Computed values

Ag12InAl3 [P4/mmm, #123] by r²SCAN => formation enthalpy -0.02 eV atom⁻¹